DFT results

- RhCl(CO)2 adsorbed on Si-terminated MnP-type RhSi(011) (axes b < a < c) precovered with 20.2 Rh per nm², 1.58 nm² cell: rev-vdW-DF2 (remark: the surface itself rearranges; an adsorbed state may be short-lived; it may split as it lands) shortest bond from adsorbate Rh to surface Rh 2.66 Å, nearest-neighbour C_ads–Rh_surf distance 1.98 Å, nearest-neighbour Cl_ads–Rh_surf distance 2.45 Å, d$_{max}$(Rh-C) within the adsorbate 2.10 Å, d$_{max}$(C-O) within the adsorbate 1.19 Å, d(Rh–Cl) in the adsorbate 2.71 Å